compound  space group  system  method  remark  result
PdNi2In  I-4m2  -  SevenNet-l3i5 (machine-learned potential)  -  formation energy -0.16 eV/atom
triclinic C₄H₈N₁₀O₈  P1̄  biaxially strained by -1.6% in the (010) plane  r2SCAN+D3(BJ)  doubtful  electron effective mass 4.49 m_e
hexagonal RuB  P6̄m2  under an applied pressure of 6 GPa  GGA-PBEsol  -  theoretical band gap 0.00 eV
InGa2TeSe2  -  sheet, +1% uniaxial strain in its plane, at right angles to a shortest lattice vector  r²SCAN  doubtful  electron affinity 3.91 eV